compound & symmetry & case & method & remark & result & measured \\
\hline
LiHg2TlTe4 & I-42m & - & PBEsol & - & modulus of rigidity (Hill average) 10.82 GPa; Young's modulus E in the Hill approximation 29.09 GPa; C11 39.06 GPa; C12 26.74 GPa; C13 26.73 GPa; C33 42.01 GPa & - \\
triclinic C26H18Se2 & P-1 & under an applied pressure of 1 GPa & rVV10 & doubtful: two programs disagree under rVV10 & hole effective mass mh* harmonically averaged over directions 3.391 m0 & - \\
orthorhombic NiPtFe4 & Cmmm & - & PBEsol & - & DOS near EF (about ±0.2 eV) 0.948 states/eV per atom; spin polarisation of the electronic states near the Fermi level -19.02 %; largest on-site spin moment 2.575 μ_B & - \\
hexagonal AlWTiC & P-6m2 & under uniaxial strain of +0.5% in the [1-100] direction & r2SCAN & - & avg. transverse strain εT -0.122 % & - \\
rhombohedral NbAl2Hf2N5 & R-3m & - & HISS & - & V/N 10 Å^3/atom & - \\
monoclinic Cs2Te5 & C2/m & - & HSE06 & - & E_form -0.6 eV atom⁻¹ & - \\
tetragonal HgPdCs2Br6 & I4/mmm & under uniaxial strain of -3% in the [100] direction & PBEsol & - & calculated lowest direct band-gap energy E_dir 0.800 eV & - \\
Co & P4132 & -3% biaxial strain in the (110) plane & HSE06 & - & calculated VBM–CBM gap 0.0 eV & unstrained Co (phase not stated): band gap 0 eV (a metal, no gap) \\
cubic RhV3 & Pm-3n & - & HSE06 & doubtful: it includes the strain energy of another functional's geometry & E_form -0.5 eV atom⁻¹ & - \\
In6AlP7 & R3m & - & mBEEF & doubtful: it includes the strain energy of another functional's geometry & E_form -0.4 eV atom⁻¹ & - \\
tetragonal Au4W & I4/m & under uniaxial strain of +1% in the [100] direction & r2SCAN & doubtful: the average over energy may be far from the value at the Fermi level itself, and can even change the other way & DOS near EF (about ±0.2 eV) 0.906 states/eV per atom & - \\
tetragonal CuDyOSe & P4/nmm & (100) biaxial strain, ε = -2.25% & PBEsol & - & DOS near EF (about ±0.2 eV) 1.485 states/eV per atom; spin polarisation of the electronic states near the Fermi level -98.18 %; largest on-site spin moment 4.764 μ_B; strain energy 2.545 meV/atom; average of the two in-plane principal stresses (tension taken as positive) -3.667 GPa & - \\